First-principles data

aqueous oxidation of the Si-Si bond of Si(OSiH3)(SiH3)(OH)-SiH3 (a cluster model of silicon with oxygen) by H2O2, microsolvated by 3 additional H2O, c(etchant) = 1 mol/L, oxidation in multiple steps
functional: B3LYP-D4/C-PCM
remark: this method missed its lab check
Gibbs energy rise at 25 °C (between the two points that set ωB97M-V's barrier): 86.1 kJ/mol

aq. HO2⁻ oxidation of Ge(SiH3)3-SiH3 (Ge-Si bond, cluster model for SiGe), microsolvated by 3 additional H2O, c(etchant) = 1 mol/L, oxidation in multiple steps
functional: B3LYP-D4/C-PCM
remark: this method missed its lab check; the vibrations don't confirm a saddle; a lower path may exist; ωB97M-V's barriers for Ge and SiGe are far above those from measured etch rates
Gibbs energy rise at 25 °C (between the two points that set ωB97M-V's barrier): 42.4 kJ/mol

aqueous hydrolysis of the silicon–nitrogen bond by H2O in silicon nitride modeled as the Si(NHSiH3)2(OH)-NHSiH3 cluster, direct mechanism in pure water, no adduct, 3 extra explicit H2O
functional: B3LYP-D4/C-PCM
remark: this method missed its lab check; ωB97M-V's Si-N barriers are far below those from measured etch rates
Gibbs energy rise at 25 °C (between the two points that set ωB97M-V's barrier): 102.9 kJ/mol

Ge–Si bond-breaking reaction of the SiGe model cluster GeH2(SiH3)-SiH3 with HO2⁻ (O–O bond retained) in water, adduct-free direct pathway, 1 M etchant, 3 added explicit waters
functional: B3LYP-D4/C-PCM
remark: this method missed its lab check; rough, as its top isn't a saddle; ωB97M-V's barriers for Ge and SiGe are far above those from measured etch rates
Gibbs energy rise at 25 °C (between the two points that set ωB97M-V's barrier): 134.6 kJ/mol

attack of HF on Si(OH)3-OSn(OH)3 (a cluster representing tin silicate) that breaks the Si–O bond in water, explicit solvation by 3 further H2O, 1 mol dm⁻³ etchant, by an associative mechanism
functional: B3LYP-D4/C-PCM
remark: this method missed its lab check; the metal has fewer neighbors than in many solids, so may react far more easily than its film; the metal may hold too few waters; forms with a further bridge, which can be much lower, were left out
Gibbs energy rise at 25 °C (between the two points that set ωB97M-V's barrier): 70.0 kJ/mol

Al(OH)2(H2O)-OSi(OH)3 + HF2⁻ reaction in water (Al–O bond breaking, Al silicate cluster model), 3 additional explicit waters, etchant concentration 1 mol/L, via initial coordination of the entering group to the metal
functional: B3LYP-D4/C-PCM
remark: this method missed its lab check; the metal has fewer neighbors than in many solids, so may react far more easily than its film; the metal may hold too few waters; ωB97M-V's barriers on metals are below measured ones; forms with a further bridge, which can be much lower, were left out
Gibbs energy rise at 25 °C (between the two points that set ωB97M-V's barrier): 57.7 kJ/mol

reaction of the OH⁻ anion with SiH(GeH3)2–GeH3 (model compound for SiGe) that cleaves the Si–Ge linkage in water, explicit solvation by 3 further H2O, 1 mol dm⁻³ etchant, by an associative mechanism
functional: B3LYP-D4/C-PCM
remark: this method missed its lab check; ωB97M-V's barriers for Ge and SiGe are far above those from measured etch rates
Gibbs energy rise at 25 °C (between the two points that set ωB97M-V's barrier): 68.2 kJ/mol

the aqueous cleavage of the Ge-O bond of GeH2(GeH3)-OH (a cluster model of germanium) by HCl, 3 further explicit waters, etchant at 1 mol/L, its parts already together, associative path
functional: B3LYP-D4/C-PCM
remark: this method missed its lab check
Gibbs energy rise at 25 °C (between the two points that set ωB97M-V's barrier): 25.4 kJ/mol

aqueous cleavage of the Si-O bond of Si(CH3)3-OSi(OH)3 (a cluster model of a silylated oxide or low-k film) by F⁻, explicit solvation by 3 further H2O, 1 mol dm⁻³ etchant, by an associative mechanism
functional: B3LYP-D4/C-PCM
remark: this method missed its lab check
Gibbs energy rise at 25 °C (between the two points that set ωB97M-V's barrier): 103.0 kJ/mol

aqueous-phase Ge–O bond cleavage by H2O in the Ge(OH)3-OSi(OH)3 model cluster for the oxide of SiGe, neat H₂O, associative path, 3 added explicit H₂O
functional: B3LYP-D4/C-PCM
remark: this method missed its lab check
Gibbs energy rise at 25 °C (between the two points that set ωB97M-V's barrier): 37.5 kJ/mol

the aqueous cleavage of the Si-Si bond of SiH2(OH)-Si(SiH3)(GeH3)2 (a cluster model of SiGe) by water, 3 further explicit waters, in pure water, direct path with no adduct
functional: B3LYP-D4/C-PCM
remark: this method missed its lab check
Gibbs energy rise at 25 °C (between the two points that set ωB97M-V's barrier): 98.9 kJ/mol

HF2⁻-induced splitting of the Si–N bond of the water-solvated silicon nitride cluster Si(NH2)3-NHSi(NH2)3, explicit solvation by 3 further H2O, 1 mol dm⁻³ etchant, by an associative mechanism
functional: B3LYP-D4/C-PCM
remark: this method missed its lab check; probably overstates the barrier, as another protonated group would leave first; ωB97M-V's Si-N barriers are far below those from measured etch rates
Gibbs energy rise at 25 °C (between the two points that set ωB97M-V's barrier): 50.5 kJ/mol

aqueous acid attack by H3O⁺ on cluster-modeled low-k organosilicate (Si(CH3)(OH)2-OSiH3) with hydrolytic Si-O bond rupture, explicit solvation by 3 further H2O, 1 mol dm⁻³ etchant, by an associative mechanism
functional: B3LYP-D4/C-PCM
remark: this method missed its lab check; probably too high, as the hydronium must stay beside the bond
Gibbs energy rise at 25 °C (between the two points that set ωB97M-V's barrier): 97.6 kJ/mol

H2F3⁻-induced splitting of the Si–N bond of the water-solvated silicon nitride cluster Si(NH2)2(OH)-NHSiH3, explicit solvation by 3 further H2O, 1 mol dm⁻³ etchant, by an associative mechanism
functional: B3LYP-D4/C-PCM
remark: this method missed its lab check; probably overstates the barrier, as another protonated group would leave first; ωB97M-V's Si-N barriers are far below those from measured etch rates
Gibbs energy rise at 25 °C (between the two points that set ωB97M-V's barrier): 44.6 kJ/mol

the aqueous cleavage of the Ga-P bond of Ga(OH)2(H2O)-PH2 (a cluster model of GaP) by HF, 2 further explicit waters, etchant at 1 mol/L, a path on which the metal first binds the new group
functional: B3LYP-D4/C-PCM
remark: this method missed its lab check; the metal has fewer neighbors than in many solids, so may react far more easily than its film; the metal may hold too few waters; ωB97M-V's barriers on metals are below measured ones
Gibbs energy rise at 25 °C (between the two points that set ωB97M-V's barrier): 56.8 kJ/mol

H3O⁺-assisted cleavage of the Si–O bond by HF in water for the Si(OSiH3)2(OH)-OSiH3 cluster model of SiO2, associative route in 1 M pre-associated etchant with 3 extra explicit solvent waters
functional: B3LYP-D4/C-PCM
remark: this method missed its lab check
Gibbs energy rise at 25 °C (between the two points that set ωB97M-V's barrier): 75.7 kJ/mol

the aqueous cleavage of the Hf-N bond of Hf(OH)3-NH2 (a cluster model of the oxidised surface of a nitride of Hf) by water, 3 further explicit waters, in pure water, hydrolysis
functional: B3LYP-D4/C-PCM
remark: this method missed its lab check; the metal has fewer neighbors than in many solids, so may react far more easily than its film; the metal may hold too few waters; ωB97M-V's barriers on metals are below measured ones
Gibbs energy rise at 25 °C (between the two points that set ωB97M-V's barrier): 48.7 kJ/mol

Si–C bond cleavage in SiF3-CH2SiH3 (SiC or SiCO cluster model) via acid hydrolysis with H3O⁺ in water, explicit solvation by 3 further H2O, 1 mol dm⁻³ etchant, by an associative mechanism
functional: B3LYP-D4/C-PCM
remark: this method missed its lab check; probably too high, as the hydronium must stay beside the bond
Gibbs energy rise at 25 °C (between the two points that set ωB97M-V's barrier): 191.7 kJ/mol

Si–C bond cleavage in Si(OH)3-CH2CH2SiH3 (SiC or SiCO cluster model) via acid hydrolysis with H3O⁺ in water, with 3 extra water molecules treated explicitly, 1 mol L⁻¹ etchant, via a dissociative pathway
functional: B3LYP-D4/C-PCM
remark: this method missed its lab check; probably too high, as the hydronium must stay beside the bond
Gibbs energy rise at 25 °C (between the two points that set ωB97M-V's barrier): 192.9 kJ/mol

neutral aqueous hydrolysis of B(OH)2–NHSiH3 (a cluster mimicking SiBN) at the B–N bond, neat H₂O, associative path, 3 added explicit H₂O
functional: B3LYP-D4/C-PCM
remark: this method missed its lab check
Gibbs energy rise at 25 °C (between the two points that set ωB97M-V's barrier): 79.7 kJ/mol

aqueous cleavage of the Si-N bond of SiCl(OH)2-NHSiH3 (a cluster model of nitride with leftover Cl) by F⁻, explicit solvation by 3 further H2O, 1 mol dm⁻³ etchant, by an associative mechanism
functional: B3LYP-D4/C-PCM
remark: this method missed its lab check; a lower path may exist; ωB97M-V's Si-N barriers are far below those from measured etch rates
Gibbs energy rise at 25 °C (between the two points that set ωB97M-V's barrier): 80.2 kJ/mol

HF attack on a ScF2(H2O)-OSc(OH)2(H2O) cluster representing Sc2O3 with Sc–O bond rupture in aqueous medium, 3 additional explicit waters, etchant concentration 1 mol/L, via initial coordination of the entering group to the metal
functional: B3LYP-D4/C-PCM
remark: this method missed its lab check; rough, as its top isn't a saddle; the metal has fewer neighbors than in many solids, so may react far more easily than its film; the metal may hold too few waters; ωB97M-V's barriers on metals are below measured ones; forms with a further bridge, which can be much lower, were left out
Gibbs energy rise at 25 °C (between the two points that set ωB97M-V's barrier): 37.4 kJ/mol

the aqueous cleavage of the Si-Sn bond of SiF3-SnH3 (a cluster model of SiGeSn) by OH⁻, 3 further explicit waters, etchant at 1 mol/L, associative path
functional: B3LYP-D4/C-PCM
remark: this method missed its lab check; rough, as its top isn't a saddle
Gibbs energy rise at 25 °C (between the two points that set ωB97M-V's barrier): 36.5 kJ/mol

the aqueous cleavage of the Si-N bond of Si(NH2)3-NHBH2 (a cluster model of SiBN) by OH⁻, 3 further explicit waters, etchant at 1 mol/L, associative path
functional: B3LYP-D4/C-PCM
remark: this method missed its lab check; ωB97M-V's Si-N barriers are far below those from measured etch rates
Gibbs energy rise at 25 °C (between the two points that set ωB97M-V's barrier): 77.1 kJ/mol

reaction of H3O⁺(aq) with the SiCN model cluster Si(CH3)2(NH2)-NHSiH3 that hydrolyzes the Si–N bond, explicit solvation by 3 further H2O, 1 mol dm⁻³ etchant, by an associative mechanism
functional: B3LYP-D4/C-PCM
remark: this method missed its lab check; ωB97M-V's Si-N barriers are far below those from measured etch rates
Gibbs energy rise at 25 °C (between the two points that set ωB97M-V's barrier): 64.1 kJ/mol

Si-Si bond scission by OH⁻(aq) across the SiF-Si dimer of the H-passivated Si9 cage cut from Si(100) to model silicon, explicit solvation by 3 further H2O, 1 mol dm⁻³ etchant, by an associative mechanism
functional: B3LYP-D4/C-PCM
remark: this method missed its lab check
Gibbs energy rise at 25 °C (between the two points that set ωB97M-V's barrier): 44.9 kJ/mol

reaction of H3O⁺(aq) with the GaSb model cluster GaCl2(H2O)-SbH2 that hydrolyzes the Ga–Sb bond, 3 extra explicit H2O, [etchant] = 1 M, hydrolysis pathway
functional: B3LYP-D4/C-PCM
remark: this method missed its lab check; the metal has fewer neighbors than in many solids, so may react far more easily than its film; the metal may hold too few waters; ωB97M-V's barriers on metals are below measured ones
Gibbs energy rise at 25 °C (between the two points that set ωB97M-V's barrier): 80.1 kJ/mol

Ge–O bond cleavage in Ge(OH)3-OSiH3 (a cluster model of SiGe oxide) by aqueous HF2⁻, explicit solvation by 3 further H2O, 1 mol dm⁻³ etchant, by an associative mechanism
functional: B3LYP-D4/C-PCM
remark: this method missed its lab check
Gibbs energy rise at 25 °C (between the two points that set ωB97M-V's barrier): 36.5 kJ/mol

the aqueous cleavage of the Si-H bond of Si(OH)3-H by OH⁻, 3 further explicit waters, etchant at 1 mol/L, associative path
functional: B3LYP-D4/C-PCM
remark: this method missed its lab check
Gibbs energy rise at 25 °C (between the two points that set ωB97M-V's barrier): 75.8 kJ/mol

the aqueous cleavage of the Si-C bond of SiF3-CH3 (a cluster model of a low-k organosilicate) by OH⁻, 2 further explicit waters, etchant at 1 mol/L, associative path
functional: B3LYP-D4/C-PCM
remark: this method missed its lab check
Gibbs energy rise at 25 °C (between the two points that set ωB97M-V's barrier): 159.0 kJ/mol

HF attack on a Si(OH)3-NHBH2 cluster representing SiBN with Si–N bond rupture in aqueous medium, explicit solvation by 3 further H2O, 1 mol dm⁻³ etchant, by an associative mechanism
functional: B3LYP-D4/C-PCM
remark: this method missed its lab check; ωB97M-V's Si-N barriers are far below those from measured etch rates
Gibbs energy rise at 25 °C (between the two points that set ωB97M-V's barrier): 81.6 kJ/mol

the aqueous cleavage of the Si-Si bond of Si(SiH3)F2-SiH3 (a cluster model of silicon) by water (helped by HF), 3 further explicit waters, etchant at 1 mol/L, associative path
functional: B3LYP-D4/C-PCM
remark: this method missed its lab check
Gibbs energy rise at 25 °C (between the two points that set ωB97M-V's barrier): 113.9 kJ/mol